DFT results

Task: estimate the r2SCAN result for Sc on Zr's site next to Ta on Zr's site in monoclinic ZrO2 (space group P21/c) (charge 0).
Answer: 2-atom average QTAIM charge for the lower-valued of 2 kinds of O site 3.1 Å from the defect centre -1.31 e, q_Bader(O) for one atom 3.1 Å from the defect center (higher of 2 distinct values at this distance) -1.26 e, Bader effective charge of an individual Zr atom at a distance of 3.2 Å from the defect center 2.66 e, Bader effective charge of an individual O atom at a distance of 3.2 Å from the defect center -1.29 e, Bader effective charge of an individual O atom at a distance of 3.7 Å from the defect center -1.33 e and Bader effective charge of an individual O atom at a distance of 3.9 Å from the defect center -1.35 e